{"formula": "4H-SiC", "case": "V_C–O_C center, first defect on the hexagonal (h) and second on the cubic (k) C site, net magnetic moment 1 μB when the charge is +1 and 0 μB when it is 0", "xc": "HISS + one-dimensional multiphonon theory with HSE06 coupling", "remark": "other routes probably dominate; such values missed their lab check badly, and real capture can be far faster", "direct multiphonon electron capture cross-section at 300 K, charge state +1 [cm²]": 2.5e-19}
{"formula": "AlN", "case": "V_N–Ge_Al center, total spin moment of 1 μB in the -1 charge state and 0 μB in the -2 charge state, with a metastable structure in the -2 charge state", "xc": "r²SCAN + one-dimensional multiphonon theory with HSE06 coupling", "remark": "one charge is never the lowest (negative U); a lower electronic state was found; other routes probably dominate; depends on where the coupling is taken; such values missed their lab check badly, and real capture can be far faster", "direct multiphonon electron capture cross-section at 300 K, charge state -1 [cm²]": 4.3e-21}
{"formula": "Si", "case": "O_i–N_i center, spin magnetic moments of 1 and 0 μB in charge states 0 and -1, respectively", "xc": "r²SCAN + one-dimensional multiphonon theory with HSE06 coupling", "remark": "one charge is never the lowest (negative U); such values missed their lab check badly, and real capture can be far faster", "direct multiphonon electron capture cross-section at 300 K, charge state 0 [cm²]": 3.4e-15}